DFT results

* gas-phase F-loss channel [TaF4(NiPr2)]⁺ → [TaF3(NiPr2)]⁺ (isomerized) + F: ωB97M-V//ωB97X-D3(BJ) (remark: not checked against measurements; the ion is at best metastable) D(0 K) 3.70 eV
* beta-Si3N4, defect pair of substitutional Hf on the Si site and substitutional Mg on the Si site (HfSi–MgSi), in its lowest form at each charge: DD-r2SCAN (remark: not checked against measurements) relaxation volume in charge state -2 with the Fermi level at the valence band maximum 20.7 Å3, relaxation volume in charge state -2 with the Fermi level at the conduction band minimum 16.2 Å3, rate of change of the formation energy with equibiaxial tensile strain in (001), charge -2, Fermi level at the top of the valence band -392 meV/%, dE_f/dε for uniaxial stress ∥ [100] (ε > 0 in tension, q = -2, EF = E_VBM, min. over orientations) -224 meV/%, upper limit over orientations of the formation energy vs. tensile strain slope, uniaxial stress along [100], charge -2, Fermi energy at the valence band edge -28 meV/%
* the reaction CH3OH* → CH3O* + H* on Ir(211) precovered with 9.1 CO per nm², 1.09 nm² cell: r2SCAN+rVV10//rev-vdW-DF2 (remark: the same calculation in rev-vdW-DF2 missed its lab check on clean surfaces' barriers) forward activation barrier from the adsorbed reactant 0.86 eV, activation barrier for the back reaction starting from separately adsorbed products 0.48 eV, ETS(covered) − ETS(clean), both relative to the gas phase 0.48 eV
* near-interface O vacancy in HfSiO4/Si(001), 7.4 Å into the amorphous HfSiO4 from interface 2, the lower (001) face of Si against HfSiO4, at a site bonded to 1 Hf + 1 Si: HISS (remark: one site in one model; a metastable level in HSE06; not converged with the cell's size; a lower structure may be missing; the same calculation in HSE06 missed its lab check) +2/+1 trap level above the silicon valence band edge 0.64 eV
* ferroelectric orthorhombic HfO2, defect pair of substitutional Sc on the Hf site and an O vacancy (ScHf–VO), charge +2, spin 1/2, on the O site with 3 Hf at a mean 2.10 Å, about C1 symmetry, nucleus: O with 3 Hf at 2.03 to 2.26 Å, 2.54 Å from the atom with the most spin: HSE06 (remark: the electron may be partly the host's own) ¹⁷O isotropic hyperfine coupling constant -16.9 MHz, uniaxial hyperfine constant b of the oxygen-17 nucleus (A∥ = a + 2b) -18.5 MHz, Voronoi atomic spin population ρ 0.107 electrons, spin-up minus spin-down s occupation in the atom's PAW sphere 0.003 electrons, PAW-sphere p spin population of the atom 0.096 electrons
* phosphorus diffusion along the (10-11)[1-210] symmetric tilt grain boundary in hexagonal close-packed ruthenium: PBEsol (remark: the same calculation in r2SCAN missed its lab check) Q ∥ [1-210] (incl. any defect formation) 3.61 eV, Q ∥ [10-1-2] (incl. any defect formation) 4.43 eV, minimum activation energy over directions, referenced to bulk diffusion -0.35 eV, Qgb,min − Q_bulk + E_seg -1.48 eV
* CH3N(CH)CH3 adsorbed on Al-terminated D023-ZrAl3(110): r2SCAN+rVV10//rev-vdW-DF2 (remark: the same calculation in rev-vdW-DF2 missed its lab check) E_f [CH4(g)/NH3(g)/H2(g) reference] 3.03 eV
* HfC (Fm-3m), vacancy-assisted Ir migration, on C's site, paired with a vacancy of C: RPBE on r2SCAN geometries (remark: the same calculation in r2SCAN missed its lab check) extrinsic diffusion activation energy (fixed vacancy concentration) 2.73 eV
* added oxygen atom in amorphous Ti38B25N37, mean over cells, no tunneling: RPBE + harmonic transition-state theory on rescaled r2SCAN geometries and vibrations (remark: not checked against measurements; a cell of the glass isn't fully settled; the settled glass's own saddles weren't calculated, which makes the barrier unsure; mostly host atoms move at a saddle, so the prefactor is poor; a most stable site has a host atom moved to another place, and a lower one may have been missed; a site's energy may be too low, if the glass itself settled; for H in metallic glasses such barriers are mostly above the measured ones; a learned potential made the glass; may be off by several orders of magnitude) log10 diffusivity (m²/s, 25 °C) -59.6, log10 diffusivity (m²/s, 100 °C) -49.0, log10 diffusivity (m²/s, 400 °C) -30.2
* rutile GeO2, defect pair of substitutional N on the O site and substitutional Si on the Ge site (NO–SiGe), charge 0, spin 1/2, about C2v symmetry, nucleus: O with 3 Ge at 1.87 to 1.92 Å, 2.72 Å from the atom with the most spin, mean of 4 alike: r2SCAN on HSE06 geometries (remark: in a test radical the isotropic part was over 25% off the all-electron value) ¹⁷O isotropic hyperfine coupling constant -6.47 MHz, uniaxial hyperfine constant b of the oxygen-17 nucleus (A∥ = a + 2b) -3.43 MHz
* rocksalt MgO/ZnO (111) superlattice, 2 and 1 cation planes in turn, stress-free, space group P-3m1, pseudocubic axes a ≤ b ≤ c, single domain at 0 K and fixed strain: LDA (remark: not checked against measurements; r2SCAN+rVV10 misses the rise in permittivity seen in real (Be,Mg)O films) effective dielectric permittivity across the layers for a field swing of ±1 MV/cm 11.9, polarization change ΔP⊥ under 1 MV/cm applied normal to the layers 0.96 μC/cm2, energy storage density at 1 MV/cm perpendicular to the layers 0.48 J/cm³
* anatase (TiO2), substitutional Zn on the Ti site (ZnTi), net spin 1 μB at charge +1 and 0 μB at charge 0: HISS (remark: the same atoms are lower as another defect; such barriers missed their lab check, and real ones can be far lower) classical barrier to electron trapping by the defect in charge state +1, from configuration-coordinate curves 0.28 eV, Marcus barrier for conduction-band electron capture by the +1 charge state 0.26 eV